Calculated properties

[DFT-r2SCAN] B2 In1 N3 [P6₃/m, No. 176], at a pressure of 2 GPa: hole mass (harmonic mean over directions) = 1.590 m_e
[rVV10] C₁₀H₁₀Cl₄N₂Pt [C2/m, No. 12], at a pressure of 3 GPa (remark: doubtful): hole mass (harmonic mean over directions) = 3.944 m_e